Within r2SCAN meta-GGA, hexagonal close-packed Al is found to have a CIELAB lightness L* of 98, a CIELAB red-green coordinate a* of 0.00, a CIELAB b* of 0.00 and a CIELAB chroma C* of 0.00.
Ta₆MoIr [I4/mmm, no. 139] was studied in r2SCAN meta-GGA, where its PDOS(EF) of tantalum 5d orbitals per eV per atom of Ta equals 0.43, its PDOS(EF) of molybdenum 4d orbitals per eV per atom of Mo equals 0.35 and its PDOS(EF) of iridium 5d orbitals per eV per atom of Ir equals 0.19.